Calculated properties

Ga on In's site at the coherent twin boundary on (111) in InP (F-43m) (a rotation twin, charge 0) was studied in PBEsol on rescaled r²SCAN geometries (VASP) (remark: not checked against measurements), where its E_seg at the site nearest the fault plane, negative for binding equals 0.016 eV and its E_seg at the most stable site near the fault, negative for binding equals 0.000 eV.
The etch step HBr(g) → Br (on 1 Al) + H (on 1 O) (HBr splitting its H-Br bond, starting over Al and O) on bare amorphous Al2O3 (1.11 nm² cell) was studied in r²SCAN+rVV10 (remark: one patch of a glass that a learned potential made), where its slab HOMO energy vs. vacuum before the reaction step equals -7.20 eV, its lowest unoccupied orbital energy of the initial slab on the absolute vacuum scale equals -2.90 eV and its change Δp in the outward component of the cell's electric dipole moment from the starting surface to the final state with products adsorbed equals -0.11 e Å.
A Cl atom (bonded to B, and to Ru of the surface; one of 2 alike) of intact adsorbed BCl3 on clean RuAl(110) slab (at a coverage of 1.00/nm²) was studied in RPBE ΔSCF on r²SCAN+rVV10 geometries (remark: its lab check passed, but had no case like this; at best metastable, as a reacted form is lower), where its Cl 2p3/2 core-level binding energy (CLBE, Fermi-level reference, aligned to one measured peak) equals 200.66 eV.
Within r²SCAN+rVV10, the reaction C3H7Cl2Si* + H2 → C3H8Cl2Si + H* at a full inhibitor layer of trichloro(propyl)silane (bound by Si(nPr)Cl3 + H* → SiC3H7Cl2* + HCl; 2.6 per nm²) on a-Si3N4 with 4.3 NH2/nm² and 4.3 NH/nm² (supercell area of 1.16 nm²) (remark: this method missed its lab check on layers' densities and losses; its edge-sharing tetrahedra may be unusually reactive; one patch of a glass that a learned potential made; the slab has a lower form) is found to have an energy change of reaction from isolated reactants to adsorbed products of 0.56 eV, a ΔE_rxn (separated reactants → separated products) of 1.14 eV and a ΔE_des (gaseous product) of 0.58 eV.
Within GGA-PBEsol, a lone copper adatom at an A step on Cu(111) whose edge has zinc in every second site (remark: the same calculation in r2SCAN+rVV10 missed its lab check on metal adatoms; the added element's arrangement is assumed) is found to have an E_ads at the step foot (vs. free atom, negative = bound) of -3.766 eV.
Within LAK on r²SCAN geometries, a Zn atom (bonded to 4 O and 1 H; to 5 O without the defect; 2.17 Å from the defect) at an O vacancy holding one H (charge +1; as H on metal; the missing O was bonded to 2 In and 2 Zn; nearest metals In at 2.2 Å, Zn at 2.3 Å, Zn at 3.2 Å, In at 3.3 Å and Ga at 3.5 Å) in low-density a-InGaZnO4 (ρ = 5.24 g/cm³) (remark: such values missed their lab check; a learned potential made the glass; includes a lasting rearrangement of the glass) is found to have a ⁶⁷Zn quadrupole coupling constant (C_Q) of -38.6 MHz.
Within HSE06-D3(BJ)//r²SCAN+rVV10, the etch step (*O)2SiF2 + HCl(g) + NH3(g) → (*O)SiClF2 + *OH + NH3(g) (HCl breaking the Si-O back bond, with NH3 as the proton's relay; once the site has reacted with 1 HF) on a-SiO2 (4.1 OH/nm²) (site: Si, initial bonds: F 1.57 Å, F 1.58 Å, O 1.60 Å, O 1.61 Å, bond broken: 1.61 Å, cell area: 1.45 nm²) (remark: one patch of a glass that a learned potential made; one site of one small amorphous model; the surface is metastable, as it has a lower form) is found to have a computed band gap of the thin slab before the reaction step, including surface states of 7.42 eV, a slab HOMO energy vs. vacuum before the reaction step of -8.96 eV, a lowest unoccupied orbital energy of the initial slab on the absolute vacuum scale of -1.54 eV, a computed E_LUMO − E_HOMO of the reacted thin slab (surface states counted, any gas product removed) of 7.52 eV, a highest occupied orbital energy ε_HOMO of the slab relative to E_vac (post-step, any volatile product removed) of -9.18 eV and a vacuum-referenced energy of the slab's lowest unoccupied state after reaction and desorption of any volatile product of -1.66 eV.
Ir3Ge7 (Im-3m) (relaxed using the r2SCAN functional) was studied in r²SCAN + Boltzmann transport with a constant mean free path (remark: not checked against measurements), where its Δρ⊥/ρ0 (orbital, averaged over three axes, Bλ = 100 T·nm) equals 4.2 %, its Δρ⊥/ρ0 (orbital, averaged over three axes, Bλ = 1000 T·nm) equals 190 %, its orbital Δρ∥/ρ0 averaged over three axes at Bℓ = 100 T·nm equals 0.82 % and its orbital Δρ∥/ρ0 averaged over three axes at Bℓ = 1000 T·nm equals 4.1 %.
HF on hydroxyl-covered rutile SnO2 (110) with μ1-OH and bridging OH densities of 4.7 and 4.7 nm⁻², respectively (molecular adsorption, coverage 0.78 nm⁻²) was studied in RPA+rSE@PBEsol//r²SCAN+rVV10 (remark: not checked against measurements; partly dissociated, with a bond stretched by over 18%; depends on the slab's thickness), where its ΔE_ads (negative means binding) equals -0.62 eV.
An ordered monolayer of the alkyne C14H26 (R-C≡CH → RCC* + ½ H2, R = dodecyl) on clean W(110) (Γ = 4.72 molecules nm⁻², 1/cell) was studied in BEEF-vdW on rev-vdW-DF2 geometries (remark: not checked against measurements), where its reaction energy per molecule relative to the uncoated surface and gas-phase molecules (negative = favorable) equals -4.01 eV and its work function of the unfunctionalized surface equals 5.07 eV.
Within r²SCAN, a-HfO2/a-InGa3Zn2O8 interface with a nearby oxygen vacancy (5.8 Å into the amorphous HfO2 from interface 1, total charge +1, reaction: H in the O vacancy → the vacancy + H on a nearby anion) (remark: one path at one site in one model; may include a change elsewhere in the stack; a lower spin state wasn't relaxed; not checked against measurements) is found to have a forward barrier height of 2.57 eV.
A surface Zr atom (bonded to 6 O, and to Cl of the adsorbate; 1.5 Å below the adsorbate-free surface's top heavy atom) beside intact adsorbed MoO2Cl2 on hydroxyl-covered monoclinic ZrO2(-111) with a bridging OH density of 4.5 × 10¹⁴ cm⁻² (at a coverage of 0.75/nm²) was studied in HSE06 ΔSCF on r²SCAN+rVV10 geometries (remark: its lab check passed, but had no case like this; its calibration, in a metal, may not carry over; a bond of the surface opens; less sure for a transition metal in a compound), where its Zr 3d5/2 core-level binding energy (CLBE, from the surface's pre-adsorption vacuum level, aligned to one measured peak) equals 186.25 eV.
Within r²SCAN+rVV10, one HCl molecule in amorphous organosilicate dielectric (SiCOH) with a CH2 bridge fraction of 0.25 (model composition Si32C16O48H32) (most stable site in a single supercell, center 2.78 Å from the nearest unperturbed host atom, shortest guest–host distance d(H–O) = 1.92 Å) (remark: not checked against measurements; the glass is a bond-switching model) is found to have a solution energy (relative to the free gas, negative if bound) of -0.51 eV and a ZPE correction to the solution energy of 0.05 eV.
Al(N(CH3)2)2* → Al(N(CH3)2)* + N(CH3)2* on the Al/Co-terminated CoAl(110) surface was studied in r²SCAN+rVV10//rev-vdW-DF2 (remark: the same calculation in rev-vdW-DF2 missed its lab check; the slab's lower magnetic state isn't used), where its Ea from the adsorbed reactant equals 0.44 eV.
Within ωB97X-D3(BJ), the gas-phase formation of HfClF3 and HF from HfF4 and HCl by protonolysis is found to have an entropy of activation at 298 K and 1 bar (singlet pathway, from separated reactants) of -129.8 J/(mol K) and a ΔZPE‡ (singlet, relative to separated reactants) of 1.3 kJ/mol.
Within scalar-relativistic r²SCAN, a pair of neutral Ca and Pb atoms in vacuum (pair potential normalized to the Coulomb repulsion of the bare nuclei, lowest electronic state obtained) (remark: not checked against measurements; lacks spin-orbit coupling, which matters here) is found to have a Coulomb screening factor for atoms 1.6 Å apart of 0.00137, a Coulomb screening factor for atoms 1.8 Å apart of 0.000734, a Coulomb screening factor for atoms 2 Å apart of 0.000374, a Coulomb screening factor for atoms 2.2 Å apart of 0.000149, a Coulomb screening factor for atoms 2.4 Å apart of -1.56e-05 and a Coulomb screening factor for atoms 2.6 Å apart of -0.000121.
Within HSE06, interstitial Ta (Ta_i) in CdI2-type HfS2 (atoms exchanged with reservoirs of the pure elements) (remark: a lower state may be missing; not converged with the cell's size; an unsure finite-size correction; a hybrid suits this metal reservoir poorly; not checked against measurements) is found to have an E_f(q = +5, EF = E_VBM) of -4.27 eV.
A substitutional O dopant (OSi) in c-Si (-1 charge state, C_2v configuration) was studied in HSE06 at r²SCAN's lattice, where its mean bond length d_O–Si from the defect O to its 2 nearest Si atoms (64-atom host supercell, 1×1×1 k-mesh) equals 1.675 Å.
Within transition-state theory on CCSD(T)//PBE0-D3(BJ), the gas-phase reaction P(OEt)3 → PH(OEt)2 + MeCHO (remark: not checked against measurements) is found to have a log10 k∞ (s⁻¹) at 200 °C of -17.0, a log10 k∞ (s⁻¹) at 300 °C of -11.8 and a log10 k∞ (s⁻¹) at 400 °C of -8.1.
Within r²SCAN+rVV10, an uncharged 180° domain wall in an NbOI2-type monolayer of NbOI2 (at +4% strain along the metal-oxygen chain axis with the other axis held, started between two pairs of chains, two walls per 2 cells) (remark: not checked against measurements; the wall may be at a saddle, and functionals differ widely) is found to have a wall line energy γDW (negative values indicate a preference for stripes) of 0.85 meV/Å and a maximum polar displacement between domain walls normalized to the single-domain value of 1.
Within transition-state theory on optB88-vdW//r²SCAN+rVV10, the reaction MoO2Cl2 → MoOCl2* + O* at a full inhibitor layer of 3-hexyne (bound by hexyne → C6H9* + ½ H2; 3.2 per nm²) on clean Ru(0001) (lateral cell area 1.57 nm², under 10 Pa of gas) (remark: not checked against measurements; from a constrained structure, not a true saddle; the inhibitors move aside, over an unknown barrier; the top may be a constrained point on the way into the layer; with estimated vibrations) is found to have an Arrhenius activation energy of the surface reaction starting from the adsorbed state at 400 °C of 1.12 eV, a log10 of the surface reaction rate constant relative to the adsorbed state, k in s⁻¹, T = 400 °C of 4.2, a decadic logarithm of the reverse reaction rate constant, k in s⁻¹, at 400 °C of 6.4 and a log10 of forward reaction events per site per second at 400 °C, disregarding the reverse reaction of -3.7.
Within GGA-PBEsol, a lone aluminum adatom at an A step on Al(111) whose edge has germanium in every second site (remark: the same calculation in r2SCAN+rVV10 missed its lab check on metal adatoms; the adatom is metastable, as it's lower once it enters or rearranges the surface; the added element's arrangement is assumed) is found to have an E_ads at the step foot (vs. free atom, negative = bound) of -3.526 eV.
The reaction P2(g) → P2* (adsorption of a growth species) on (2 × 2) reconstruction of H-covered GaP(001) (one H on each dimer, 1.18 nm² cell) was studied in rev-vdW-DF2//r²SCAN+rVV10 (remark: not checked against measurements), where its adsorption energy (negative if bound) equals -0.53 eV.
gaseous InMe3(NHMe2) (name: (dimethylamine)trimethylindium) was studied in r²SCAN-D4//ωB97X-D3(BJ) (remark: not checked against measurements; the ion is at best metastable; a dipole-bound anion wouldn't show in this basis), where its electron affinity (adiabatic, anion in loosely held pieces) equals -0.21 eV.
Within B3LYP-D4/C-PCM, the aqueous cleavage of the Si-O bond of Si(CH3)3-OSi(OH)3 (a cluster model of a silylated oxide or low-k film) by NH3 (1 M etchant, +3 explicit H2O, direct reaction, no adduct formed) (remark: this method missed its lab check) is found to have a Gibbs energy change at 25 °C on going from the structure at the foot of the ωB97M-V barrier to the one at its top of 104.5 kJ/mol.
Randomly placed Si atoms on Nb sites in NbSi2 (P6222) (3.2 per 100 lattice sites, or 10% of the Nb sites, atoms at rest, averaged over directions) was studied in PBEsol + Kubo-Greenwood (remark: not checked against measurements; many defects may have changed form on relaxing), where its ρ0 equals 164 uOhm cm and its residual resistivity per unit defect concentration equals 52 μΩ cm per % of sites.
Within r²SCAN+rVV10, pseudomorphic Au on Al(111) (2 monolayers) is found to have a work function (WF) of 5.31 eV, a shortest bond from the contact layer to a substrate Al atom of 2.69 Å, a magnitude of the Hirshfeld spin moment per top-layer atom of 0.00 Bohr magnetons and a d-band center (εd) of the topmost layer relative to EF of -3.77 eV.
An O atom (neighbours Zn at 1.86 Å (which has 4 O), Zn at 1.90 Å (4 O), Zn at 1.93 Å (4 O); 2.78 Å from the defect) at an O vacancy holding one H (charge -1; as H on metal; the missing O was bonded to 4 Zn; nearest metals Zn at 1.8 Å, Zn at 1.8 Å, Zn at 2.2 Å, Zn at 2.7 Å and Zn at 3.3 Å) in amorphous gallium zinc oxide with an atomic Ga:Zn ratio of 1:5 was studied in HSE06 ΔSCF on r²SCAN geometries (remark: not checked against measurements; a learned potential made the glass; metals trap two of the electrons, and in HSE06 such forms are almost never as stable as charge +1; without the cell's charged background, about 0.2 eV higher per unit of positive charge), where its O 1s core-level binding energy shift relative to the O average in the defect-free film equals -0.64 eV.
Within HSE06 on r²SCAN geometries, an O atom (bonded to 2 In and 2 Zn; 3.87 Å from the defect) at an O vacancy holding two H (charge 0; as two H on metals; the missing O was bonded to 1 In and 3 Zn; nearest metals Zn at 1.9 Å, Zn at 2.1 Å, Zn at 2.2 Å, In at 2.3 Å and Zn at 3.0 Å) in amorphous In-Zn oxide (In:Zn = 1:3) (remark: such values missed their lab check; a learned potential made the glass) is found to have a ¹⁷O QCC (C_Q) of 3.64 MHz.
polar orthorhombic HfO2 (space group Pca2₁) ((111) film, ε_biax = +1%, homogeneous ferroelectric switching, layer-swapping path (polar to spacer, spacer to polar)) was studied in HSE06 on r²SCAN+rVV10 geometries, where its computed band gap (at the transition state) equals 6.61 eV.
One impact of a neutral 25 eV Ar atom on clean (100) surface of Si0.5Ge0.5 with a p(2×2) arrangement of buckled dimers (incident along the normal, on a line that passes 0.80 Å from Ge at the top and 1.81 Å from Ge 1.5 Å below the top, slab at 0 K) was studied in r²SCAN molecular dynamics (remark: one trajectory, not a mean), where its kinetic energy of the atoms remaining in or on the target in the last MD frame (247 fs) equals 7.24 eV, its ΔPE at the last time step (247 fs) equals 11.36 eV and its energy lost to the surrounding solid (modeled as damping) by the end of the simulation at 247 fs equals 1.77 eV.
Within r²SCAN+rVV10, SrTiO3 (perovskite, 4 f.u.) with 1 Y-for-Ti and 1 Nb-for-Ti substitutions (stress-free P1 structure, lowest-energy arrangement identified) (remark: not checked against measurements) is found to have an average length of the bonds to niobium of 1.972 Å, a shortest Nb–ligand distance of 1.944 Å, an effective co-ordination number of niobium of 5.7, a max. Nb displacement from ideal site of 0.12 Å and a max. O displacement from ideal site of 0.58 Å.